Computed values

polar orthorhombic (Pca21) ZrO2 with Al on 3.12% of the cation sites and V on 3.12% of the cation sites, stress-free, one quasi-random Zr30AlVO64 cell, uniform polarization reversal through the tetragonal structure by r²SCAN+rVV10 → volume per cation site (at the transition state) 33.91 Å³, calculated band gap (at the transition state) 2.52 eV
polar orthorhombic (Pca21) Hf0.5Zr0.5O2 with Ba on 3.12% of the cation sites and compensating vacancies on 1.56% of the O sites, clamped to the polar phase's (001) plane at -3% biaxial strain, in its own lowest orientation, one quasi-random Zr16Hf15BaO63 cell by r²SCAN+rVV10 → volume per cation site 33.30 Å³, mean in-plane stress (positive if tensile) -4.6 GPa